DFT results

Calculations on a short-circuited TiN(111)/Hf0.5Zr0.5O2(001)/TiN(111) capacitor with a polar Pca2_1 film and Ti-terminated electrodes (8 cation planes thick, ordered alloy, rock-salt TiN strained to fit the film, abrupt single-domain model, polarization counted from cubic fluorite, with 1/2 O removed for each outermost cation at its top interface, polarized toward the top interface) with LDA on r2SCAN+rVV10 geometries (remark: not checked against measurements; the film became distorted at an interface) yield an E⊥ in the film (normal to the film plane, negative if opposing P) of -1.0 MV/cm. With r2SCAN+rVV10, we obtain for a shorted FeCAP made of (001)-oriented Pca21 HfO2 and Rh(111) electrodes (monodomain ferroelectric 8 cation layers thick, fcc Rh strained to be commensurate with it, sharp interfaces, zero of polarization at cubic fluorite) (remark: not checked against measurements; the electrode is strained by up to 5.8%) an E⊥ in the film (normal to the film plane, negative if opposing P) of 2.3 MV/cm. With r2SCAN+rVV10, we obtain for a shorted capacitor of polar (Pca21) Hf0.5Zr0.5O2 (001) between RhAl(110) electrodes (8 cation planes thick, ordered alloy, CsCl-type RhAl strained to fit the film, abrupt single-domain model, polarization counted from cubic fluorite) (remark: not checked against measurements) an E⊥ in the film (normal to the film plane, negative if opposing P) of 2.4 MV/cm. With r2SCAN+rVV10, we obtain for a wurtzite Al0.67Sc0.33N(0001) capacitor with short-circuited Al(111) electrodes (6-cation-layer monodomain film, zigzag-chain ordering of the minority cation, abrupt interfaces, face-centered cubic aluminum strained to match) (remark: not checked against measurements; the film is so thin that its interfaces distort its middle; an electrode reconstructed) an E⊥ in the film (normal to the film plane, negative if opposing P) of 1.6 MV/cm. With r2SCAN+rVV10, we obtain for a shorted FeCAP made of (001)-oriented Pca21 Hf0.5Zr0.5O2 and Mo(110) electrodes (8 cation planes thick, ordered alloy, bcc Mo strained to fit the film, abrupt single-domain model, polarization counted from cubic fluorite, with Ti in place of all the outermost cations at its top interface, polarized away from the top interface) (remark: not checked against measurements) an E⊥ in the film (normal to the film plane, negative if opposing P) of 1.3 MV/cm. Calculations on WZ AlN(0001) between Ti-terminated TiB2(0001) plates with no voltage across them (8 cation layers thick, AlB2-type TiB2 strained to match the film, abrupt interfaces, single domain) with RPBE on r2SCAN+rVV10 geometries (remark: not checked against measurements) yield an E⊥ in the film (normal to the film plane, negative if opposing P) of 10.7 MV/cm. With PBEsol on r2SCAN+rVV10 geometries, we obtain for a wurtzite Ga0.67Sc0.33N(0001) capacitor with short-circuited Al(111) electrodes (8 cation planes thick, ordered alloy with zigzag chains of the rarer cation, fcc Al strained to fit the film, single domain) (remark: not checked against measurements; an electrode reconstructed; an interface reacted) an E⊥ in the film (normal to the film plane, negative if opposing P) of 1.2 MV/cm. Calculations on a shorted capacitor of tetragonal (P4mm) PbTiO3 (001) between RuO2-ended SrRuO3(001) electrodes (17 cation planes thick, ending in PbO, cubic perovskite SrRuO3 strained to fit the film, abrupt single-domain model) with RPBE on r2SCAN+rVV10 geometries (remark: not checked against measurements; a band edge is near the Fermi level in r2SCAN+rVV10, so carriers may spill into the film) yield an E⊥ in the film (normal to the film plane, negative if opposing P) of -3.7 MV/cm. With LDA on r2SCAN+rVV10 geometries, we obtain for a capacitor at V = 0 (film: wurtzite Al0.75Sc0.25N (0001), both electrodes: ZrN (111) with Zr termination) (ferroelectric: 8 cation layers, single domain, ordering: zigzag minority-cation chains, electrodes: rock-salt ZrN strained to the ferroelectric, interfaces: abrupt) (remark: not checked against measurements; a band edge is near the Fermi level in r2SCAN+rVV10, so carriers may spill into the film) an E⊥ in the film (normal to the film plane, negative if opposing P) of 5.9 MV/cm. Calculations on WZ GaN(0001) between (0001)-oriented titanium plates with no voltage across them (8 cation planes thick, hcp Ti strained to fit the film, single domain) with LDA on r2SCAN+rVV10 geometries (remark: not checked against measurements; an electrode reconstructed; an interface reacted; carriers spilled into the film in r2SCAN+rVV10, so barriers and fields reflect a pinned band edge, not the interface) yield an E⊥ in the film (normal to the film plane, negative if opposing P) of 6.4 MV/cm. With RPBE on r2SCAN+rVV10 geometries, we obtain for ferroelectric orthorhombic (Pca2_1) HfO2(001) sandwiched between short-circuited Co-terminated CoSi2(001) electrodes (8-cation-layer film, CaF2-type CoSi2 electrodes strained to the film's lattice, monodomain, sharp interfaces, polarization referenced to the cubic fluorite phase) (remark: not checked against measurements; the electrode is strained by up to 5.6%) an E⊥ in the film (normal to the film plane, negative if opposing P) of 6.6 MV/cm. With RPBE on r2SCAN+rVV10 geometries, we obtain for the short-circuited Pt/KNbO3/Pt heterostructure (tetragonal P4mm film, all layers (001)-oriented) (17 cation planes thick, ending in KO, fcc Pt strained to fit the film, abrupt single-domain model) (remark: not checked against measurements; a band edge may be pinned at the Fermi level) an E⊥ in the film (normal to the film plane, negative if opposing P) of -2.5 MV/cm. Calculations on WZ AlN(0001) between (0001)-oriented cobalt plates with no voltage across them (8 cation planes thick, hcp Co strained to fit the film, abrupt single-domain model) with r2SCAN+rVV10 (remark: not checked against measurements; an electrode reconstructed) yield an E⊥ in the film (normal to the film plane, negative if opposing P) of 0.9 MV/cm. With r2SCAN+rVV10, we obtain for a (001) slab of ZrO2 in the monoclinic P21/c phase between shorted Mo(110) capacitor plates (8 cation planes thick, clamped to the polar phase's lattice, twofold axis a along the polar phase's long axis, bcc Mo strained to fit the film, abrupt single-domain model) (remark: not checked against measurements) a magnitude of the film's internal electric field along the surface normal of 0.2 MV/cm. With PBEsol on r2SCAN+rVV10 geometries, we obtain for a shorted SrRuO3(001)/BaTiO3(001)/SrRuO3(001) MFM stack (tetragonal P4mm ferroelectric, RuO2 electrode termination) (17 cation planes thick, ending in BaO, cubic perovskite SrRuO3 strained to fit the film, abrupt single-domain model, with La in place of all the outermost cations at its top interface, polarized away from the top interface) (remark: not checked against measurements; sensitive to spin; a band edge is near the Fermi level in r2SCAN+rVV10, so carriers may spill into the film) an E⊥ in the film (normal to the film plane, negative if opposing P) of -0.7 MV/cm. With TASK on r2SCAN+rVV10 geometries, we obtain for a shorted capacitor of tetragonal (P4mm) PbTiO3 (001) between Rh-ended RhAl(001) electrodes (17 cation planes thick, ending in TiO2, CsCl-type RhAl strained to fit the film, abrupt single-domain model) (remark: not checked against measurements; the electrode is strained by up to 7.8%; carriers spilled into the film in r2SCAN+rVV10, so barriers and fields reflect a pinned band edge, not the interface) an E⊥ in the film (normal to the film plane, negative if opposing P) of -4.0 MV/cm.